| Crystal | Space group | Theory | net spin moment [μB/atom] |
|---|---|---|---|
| Ca2Mn4PbGe3 | Amm2 | LDA | 0.79 |